Calculated properties

## Al(CH3CH(CH2)CH3)3I adsorbed on Al/Sc-terminated Al3Sc(111)
rev-vdW-DF2 results
remark: an adsorbate has partly split
Al–I bond distance in the adsorbate: 3.08 Å